DFT results

Calculations on rorisite (CaFCl) with HSEsol yield a calculated smallest direct gap of 7.167 eV.
With DFT (LDA), we obtain for ordered Sn0.5Si0.5O2 [C2] (uniaxially strained by +1.6% along [010], zero transverse strain) a calculated smallest direct gap of 2.811 eV.